{"compound": "AlSc4N3", "space_group": "P63/mmc", "system": "Ga(Al) defect, 16.7% Ga substitution", "method": "r2SCAN meta-GGA", "mean density of states in a window of roughly ±0.4 eV centred on E_F [states/eV per atom]": 0.227}
{"compound": "Ru2Co3", "space_group": "P3m1", "system": "Ni substituting for Ru (site 4 of 4), 25% Ni", "method": "DFT-LDA", "remark": "doubtful", "mean density of states in a window of roughly ±0.4 eV centred on E_F [states/eV per atom]": 1.266, "degree of spin polarisation around E_F [%]": -11.83, "total spin moment per cell [μ_B]": 6.266, "maximum local spin moment [μ_B]": 1.630}
{"compound": "V3MoS8", "space_group": "P1", "system": "As(S) defect (site 5 of 8), site fraction 1/16", "method": "DFT-LDA", "mean density of states in a window of roughly ±0.4 eV centred on E_F [states/eV per atom]": 0.620, "degree of spin polarisation around E_F [%]": -4.10, "total spin moment per cell [μ_B]": 3.138, "maximum local spin moment [μ_B]": 0.896}
{"compound": "Ni2YbSi2", "space_group": "I4/mmm", "system": "Ag(Ni) defect, site fraction 1/10", "method": "r²SCAN+SOC", "mean density of states in a window of roughly ±0.4 eV centred on E_F [states/eV per atom]": 2.277}
{"compound": "Ag3La5", "space_group": "P4/mmm", "method": "OFR2", "mean density of states in a window of roughly ±0.4 eV centred on E_F [states/eV per atom]": 1.250}
{"compound": "Pd7CuAu", "space_group": "Cm", "method": "r²SCAN+SOC", "mean density of states in a window of roughly ±0.4 eV centred on E_F [states/eV per atom]": 1.291}
{"compound": "In3PtLaMg", "space_group": "Pmma", "method": "r2SCAN meta-GGA", "mean density of states in a window of roughly ±0.4 eV centred on E_F [states/eV per atom]": 0.318}
{"compound": "Ti3CN2", "space_group": "P21/m", "system": "Cl(C) defect, site fraction 1/4", "method": "r²SCAN+D3(BJ)-ATM+SOC", "mean density of states in a window of roughly ±0.4 eV centred on E_F [states/eV per atom]": 0.366}